Al3 Co1 Sn2 Zr3 [P-62m] / r2SCAN+rVV10 (remark: doubtful: it includes the strain energy of another functional's geometry) / heat of formation -0.5 eV/atom
Cu5 Ni1 V2 [P-4m2] / GGA-PBEsol / electronic density of states near the Fermi level (within about 0.4 eV) 0.776 states/eV per atom